Computed values

| Crystal | Space group | Case | Theory | Remark | Formation energy with the Fermi level at midgap [eV] |
|---|---|---|---|---|---|
| C28H20Br2HgN8O2 | P-1 | Cl on O's site, in equilibrium with the phases into which the crystal would decompose | r2SCAN+rVV10 with HSE06 band edges | further charges may be stable | 2.33 |
| GeO | Pca21 | Er on Ge's site, in the growth that favours it most | r2SCAN+rVV10 with HSE06 band edges | - | 3.00 |
| zinc carbodiimide | I-42d, No. 122 | N_Zn defect, in equilibrium with the phases into which the crystal would decompose | r2SCAN with HSE06 band edges | - | 5.19 |
| Be₂SnGeAs₄ | I-4, No. 82 | Fe_Sn defect, in the growth that favours it most | r2SCAN with HSE06 band edges | further charges may be stable | 0.88 |
| MgHfN₂ | I4₁/amd, No. 141 | Al_Mg defect, in the growth that favours it most | r2SCAN with HSE06 band edges | - | -0.02 |
| RuGa₃ | P4₂/mnm, No. 136 | Ge_Ga defect, site 8j at 0.35 0.35 0.27, in the growth that favours it most | r2SCAN with HSE06 band edges | further charges may be stable | 0.10 |
| sulvanite-type copper vanadium telluride | - | Va_Te defect, in the growth that favours it most | r2SCAN+rVV10 with HSE06 band edges | - | 2.93 |
| 1T-hafnium disulphide | P-3m1, No. 164 | v_S defect, in the growth that favours it most | r2SCAN+rVV10 with HSE06 band edges | further charges may be stable | 0.93 |
| cubic SrTiO3 | Pm-3m | Ni on Sr's site, in the growth that favours it most | r2SCAN with HSE06 band edges | The perfect crystal gains by a distortion that a defect or a carrier set off in another calculation, so it is probably unstable at 0 K, and these numbers are for the undistorted form | 1.65 |
| K₃(CO₃)F | R-3c, No. 167 | Sr_K defect, in the growth that favours it most | r2SCAN with HSE06 band edges | further charges may be stable | -0.02 |
| Al₈SbAs₇ | F-43m, No. 216 | v_Sb defect, in the growth that favours it most | r2SCAN with HSE06 band edges | further charges may be stable | 2.48 |
| Mg2(BO3)F | Pnma | Si on B's site, in the growth that favours it most | r2SCAN with HSE06 band edges | - | 2.10 |